Calculated properties

ScSbSe3 (P2_1/m), Se on the Sb site (Se(Sb)), at the chemical potential limit most favorable to the defect / r²SCAN+rVV10 with HSE06 band edges / formation energy with Fermi level at valence band top (charge +1) 1.08 eV / formation energy with Fermi level at valence band top (charge 0) 0.97 eV / formation energy with Fermi level at valence band top (charge -1) 1.00 eV / formation energy with Fermi level at valence band top (charge -2) 1.39 eV / formation energy with Fermi level at valence band top (charge -3) 1.39 eV
CuZnGaSe3 (Cm), F on Se's site, site 2a at 0.5 0 0.76 / r²SCAN with HSE06 band edges / transition level above valence band (+1/-1) 0.94 eV / transition level below conduction band (+1/-1) 0.25 eV
(010)-oriented bismuth disulfide surface (C2/m), BiS2-terminated, with BiS2 beneath, from the bulk band edges / r²SCAN+rVV10 / electron affinity 4.05 eV
baddeleyite-type hafnium oxide, C–F complex (C(O)–F(O)) / PBE0 / binding energy (positive if they attract) (C_O(+3) + F_O(+1) → C_O–F_O(+4)) -0.53 eV / binding energy (positive if they attract) (C_O(+1) + F_O(+1) → C_O–F_O(+2)) 0.04 eV / binding energy (positive if they attract) (C_O(-2) + F_O(+1) → C_O–F_O(-1)) 0.75 eV